Calculated properties

According to PET-MAD-S 1.6 (machine-learned potential), TiIrZn2 [P21/m, monoclinic] has an energy of formation of -0.49 eV per atom.
According to PBEsol, the Ag(Cu) defect (site 1 of 2) in SrCu3 [R-3m, rhombohedral] (1 in every 24 substituted) has a density of states within about 0.4 eV of the Fermi level of 0.399 states/eV per atom.
At the r2SCAN level, Ti2Co2Cu [P4/mbm, tetragonal] shows an energy of formation of -0.15 eV per atom.
At the PBEsol level, Cs2PtIClBr2 [Pm, monoclinic] shows a mean electronic relative permittivity of 3.113 and a long-wavelength refractive index (mean over directions) of 1.764.
At the HSE12s level, the (100) face of Ti2VO6 [Pnnm, orthorhombic] (4.7 Å thick film) shows a net moment of 0.11 μB per atom.
According to PBEsol, the Vac(Cd)⁰ defect (site 6 of 6) in Cd3HgS4 [P1, triclinic] (supercell of 32 atoms) has a theoretical widest gap near the Fermi level of 0.794 eV and a theoretical gap between filled and empty levels of 0.000 eV.
According to r2SCAN+rVV10, SnPb6GeSe8 [Cm, monoclinic] has a density of 7.025 g/cm³, a mean distance to the nearest neighbour of 2.701 Å, a lattice constant a of 14.12 Å, a lattice constant b of 8.181 Å, a lattice constant c of 9.662 Å and a β of the conventional cell of 118.9 °.
According to r2SCAN, the (001) surface of tetragonal Na3SbS4 [P-421c] (10.8 Å film) has an ionization potential of 6.47 eV.
According to SevenNet-0 (machine-learned potential), SnPb5O8 [P2/m, monoclinic] has a bulk modulus of 34 GPa.
According to LDA, the Br(Se) defect (site 1 of 3) in La3CuSnSe7 [P63, hexagonal] (1 in every 14 substituted) (remark: doubtful: the moment doesn't fit the electron count, so bands are partly filled on this k-mesh) has a theoretical widest gap near the Fermi level of 0.542 eV and a theoretical gap between filled and empty levels of 0.000 eV.
At the r2SCAN level, the Vac(Ni)⁰ defect in Ta2Pd9Ni [P4/mmm, tetragonal] (supercell of 48 atoms) shows a mean outward shift of the defect site's first shell of neighbours of 0.007 Å and a largest shift of a host atom of 0.070 Å.
According to revPBE0, Ba4AlInSn2As2 [Pm, monoclinic] has a theoretical band gap of 1.06 eV.
According to HSE06, Ta2NbVO10 [P-4m2] has a theoretical band gap of 3.57 eV.
According to HSE06, the Vac(O)⁰ defect (site 6 of 8) in Ag2Te3Mo3O16 [C2, monoclinic] (supercell of 24 atoms) (remark: doubtful) has a theoretical widest gap near the Fermi level of 2.115 eV. Experimentally, undoped Ag2Te3Mo3O16 (C2) has a band gap of 2.85 eV.
According to rVV10, TiPt4Se10 [P-3m1] has a density of states within about 0.4 eV of the Fermi level of 0.356 states/eV per atom.
At the HSE06 level, the Br(Se) defect in Cd2SSe [P-4m2, tetragonal] (1 in every 8 substituted) shows a theoretical widest gap near the Fermi level of 1.599 eV and a theoretical gap between filled and empty levels of 0.000 eV.
At the PBEsol level, NiCu2Al2 [R3m, rhombohedral] shows a density of states within about 0.4 eV of the Fermi level of 0.499 states/eV per atom.
At the N12 level, the Vac(Ti)⁰ defect (site 2 of 4) in ZrTi7N8 [Cmmm, orthorhombic] (32-atom cell, chemical potentials of the pure elements) (remark: doubtful: it includes the strain energy of another functional's geometry) shows a defect formation energy of 4.30 eV.
According to PET-OMat-S (machine-learned potential), Cu2NiIn [P4/nmm, tetragonal] has a volume of 13.8 Å³ per atom.
At the r2SCAN level, the (001) face of Y2Pt [Pnma, orthorhombic] (4.4 Å thick film) shows a surface energy of 0.80 J/m².
According to OFR2, TaV2Si6 [C222, orthorhombic] has a density of states within about 0.2 eV of the Fermi level of 0.470 states/eV per atom.
According to r2SCAN, TaPtGe [Pnma, orthorhombic] has a volume of 16.0 Å³ per atom.
According to r2SCAN+D3(BJ), the O(i)⁰ defect in CaTa2O6 [C2/m, monoclinic] (supercell of 36 atoms) has a theoretical widest gap near the Fermi level of 3.978 eV and a theoretical gap between filled and empty levels of 3.978 eV. In experiments on undoped CaTa2O6 (phase not stated), the band gap is 4.0 eV.
At the PBEsol level, the Y(I)⁰ defect (site 3 of 5) in Y6CoI10 [P-1, triclinic] (34-atom cell, chemical potentials of the pure elements) shows a defect formation energy of 4.07 eV.